DFT results

GGA-PBEsol gives RbVOCl4 (space group C2) a modulus of rigidity (Hill average) of 4.69 GPa, a Young's modulus E in the Hill approximation of 11.92 GPa, a maximum zone-centre vibrational frequency of the computational cell of 1033 cm⁻¹, a Poisson's ratio from the Hill-averaged bulk and shear moduli of 0.272, a polycrystalline longitudinal sound velocity of 2.319 km s⁻¹ and a S-wave velocity of the polycrystalline material of 1.298 km s⁻¹. PET-OMat-S (machine-learned potential) predicts that the lead cadmium tin telluride PbCdSn2Te4 (space group P2/m) (-0.8% strain applied along the [001] axis) has an atomic volume of 32.5 Å^3/atom. r2SCAN+D3(BJ) predicts that Al4S4TeSe (space group Cm) has a density ρ of 3.255 g/cm^3, an average nearest-neighbor distance ⟨d_NN⟩ of 2.317 Å, a unit-cell edge length a of 20.65 Å, a lattice constant b of 3.615 Å, a unit-cell edge length c of 6.068 Å and an angle between the a and c axes of the conventional cell of 94.01 °. MACE-MPA-0 (machine-learned potential) gives Al2B3As3Sb2 (space group Imm2) (at 4 GPa) (remark: doubtful: it relaxed to a cell whose proportions differ from the given one's by over 8%) a lowest zone-center optical phonon frequency (negative if imaginary) of 39.41 cm⁻¹. HISS predicts that Cd2Sn2As2BiSb (space group C2) (at 1 GPa) has an atomic volume of 30.9 Å^3/atom. PET-OMAD-S (machine-learned potential) predicts that the tantalum tungsten germanide TaWGe (space group P4/nmm) has an atomic volume of 16.1 Å^3/atom. HSE06 hybrid DFT predicts that Ga2ZnSiP4 (space group I-42m) has an atomic volume of 19.7 Å^3/atom. PET-OMAD-S (machine-learned potential) gives the beryllium zinc selenide Be3ZnSe4 (space group P-43m) (at 4 GPa) a direction-averaged lattice contribution to the thermal conductivity at 300 K of 33.19 W m⁻¹ K⁻¹ and an average κ_L at 300 K (isotopically pure) of 38.28 W m⁻¹ K⁻¹.